Calculated properties

Compound	Symmetry	Case	Method	Remark	Substitution energy E_sub [eV]
HfTiGaC	P-3m1, no. 164	B at the C position (next to 6 Ti), on 1 of 8 sublattice sites	DFT-HSE06	doubtful: it includes the strain energy of another functional's geometry	1.2
RuAsO4	I4_1md, no. 109	S at the O position (next to 2 As and 1 Ru), on 1 of 16 sublattice sites	DFT-r2SCAN	-	3.2
CaYRh4Ge4	Cmmm, no. 65	Ir at the Rh position, on 1 of 12 sublattice sites	vdW-DF	doubtful: it includes the strain energy of another functional's geometry	0.3
Au2Cu13	P-1, no. 2	Li at the Au position, on 1 of 4 sublattice sites	SOGGA	doubtful: it includes the strain energy of another functional's geometry	-0.1
Pb6Se5	C2/m, no. 12	Bi at the Pb position (site 2 of 2), on 1 of 18 sublattice sites	DFT-PBEsol	-	0.6
tetragonal silver indium disulfide	-	Cd at the Ag position, on 1 of 8 sublattice sites	DFT-PBEsol	-	-0.1
CdS (cadmium monosulfide)	Pmmn, no. 59	Cl at the S position (site 1 of 2), on 1 of 12 sublattice sites	DFT-PBEsol	-	0.7
SbTe	P-3m1, no. 164	Be at the Sb position (site 2 of 3), on 1 of 18 sublattice sites	DFT-HSE06	doubtful: it includes the strain energy of another functional's geometry	0.2
Zr3GaN	Cmcm	H substituting for N, 1 in 6	DFT-r2SCAN	-	3.9
Nb3WAl2C2	P3m1, no. 156	P at the C position (next to 6 Nb), on 1 of 8 sublattice sites	DFT-PBEsol	-	1.6
Fe5B2Si	I4/mcm	Mn substituting for Si, 1 in 4	DFT-PBEsol	doubtful: it relaxed to a cell whose proportions differ from the given one's by over 8%	2.2
Ti2Ni	Fd-3m, no. 227	vanadium at the Ti position (6-fold site), on 1 of 16 sublattice sites	DFT-PBEsol	-	0.3
face-centered cubic platinum	-	substitutional Si, on 1 of 27 sublattice sites	optB86b-vdW	doubtful: it includes the strain energy of another functional's geometry	-1.3
ordered Hf0.6Zr0.4S0.2Se1.8	P3m1, no. 156	Sb at the Se position (site 1 of 9), on 1 of 36 sublattice sites	PET-OMat-S (machine-learned potential)	doubtful: it includes the strain energy of another functional's geometry	2.4
1T-titanium disulphide	-	Pt at the Ti position, on 1 of 9 sublattice sites	rVV10	-	3.5
chalcopyrite MgSiAs2	I-42d	Zn substituting for Si, 1 in 10	DFT (LDA)	doubtful: it includes the strain energy of another functional's geometry	1.5
Hf2ZrAl	P4/mmm, no. 123	Si at the Al position, on 1 of 8 sublattice sites	r²SCAN+SOC	-	-0.1
Mg4STe3	Pmm2	Cl substituting for S, 1 in 4	r²SCAN+D3(BJ)-ATM	doubtful: it includes the strain energy of another functional's geometry	1.7
Cu2ZnGeTe4	I-42m, no. 121	Ga at the Cu position, on 1 of 8 sublattice sites	DFT-r2SCAN	-	0.5
CoNi3Cu2Al6	Amm2, no. 38	Si at the Al position (next to 6 Al, 2 Cu and 6 Ni), on 1 of 12 sublattice sites	DFT-HSE06	-	0.5
Cu3VS3Se	R3m, no. 160	Sb at the S position, on 1 of 12 sublattice sites	PET-OMat-S (machine-learned potential)	-	2.1
Au7In6Sn2	R3	Sb substituting for Sn (10-fold site), 1 in 4	PET-OMAD-S (machine-learned potential)	-	0.0
Sc2Ni6B	Fm-3m, no. 225	Ga at the B position, on 1 of 4 sublattice sites	DFT-HSE06	-	1.4
TaMoS4	P-6m2, no. 187	I at the S position (next to 3 Mo), on 1 of 16 sublattice sites	r²SCAN+rVV10	doubtful: it includes the strain energy of another functional's geometry	1.3
PdNi4AlP	P4/mmm	Ga substituting for Al, 1 in 4	rVV10	doubtful: it includes the strain energy of another functional's geometry	0.7
WAl12	Im-3, no. 204	Rh at the W position, on 1 of 4 sublattice sites	PET-OMat-S (machine-learned potential)	-	-1.2
ordered Ga0.8Al0.2P0.6Sb0.4	Cm, no. 8	Ge at the Ga position (site 2 of 4), on 1 of 12 sublattice sites	DFT-HSE06	doubtful: it includes the strain energy of another functional's geometry	1.7
K2Te3	Pnma	Cs substituting for K, 1 in 24	DFT-r2SCAN	-	0.0
CdI2-type SiS2	P-3m1	Se substituting for Si, 1 in 9	DFT (LDA)	doubtful: it includes the strain energy of another functional's geometry	2.5
ordered BeZnS0.5Te1.5	P-4m2, no. 115	In at the Be position, on 1 of 8 sublattice sites	DFT-r2SCAN	-	1.1
Fr2NaAsBr6	Fm-3m	P substituting for As, 1 in 4	DFT-PBEsol	-	0.7
Yb3Cu4Si4	C2/m, no. 12	Bi at the Si position (6-fold site), on 1 of 12 sublattice sites	DFT-HSE06	doubtful: it includes the strain energy of another functional's geometry	-0.3